Task: estimate the r²SCAN shifted to the HSE06 gap result for Li₂Pd₃O₄ (Immm, orthorhombic).
Answer: calculated onset above band gap 0.97 eV, onset of direct absorption at 10 per μm 2.98 eV, direct absorption at 589 nm 0.0070 per μm and efficiency of an ideal solar cell 0.5 μm thick by direct absorption 4.8 %

Task: estimate the r²SCAN shifted to the HSE06 gap result for Tl₂RhNp₃O₁₂ (P1, triclinic).
Answer: refractive index at 589 nm (at 37° from c) 1.95, refractive index at 589 nm (at 24° from b) 2.26 and refractive index at 589 nm (at 32° from a) 2.58